Calculated properties

Ni2Si (space group Pnma, no. 62), titanium substitutional on nickel, Wyckoff 4c site of Ni, shortest interatomic distance 2.32 Å (to Si) | DFT (PBEsol) (remark: not checked against measurements) | formation energy relative to that of Ti's most stable site (extreme Ni-rich limit, where a native defect costs no energy): 1.40 eV | formation energy relative to that of Ti's most stable site (extreme Si-rich limit, where a native defect costs no energy): 0.00 eV | formation energy relative to that of Ti's most stable site (chemical potentials midway between their two extremes): 0.00 eV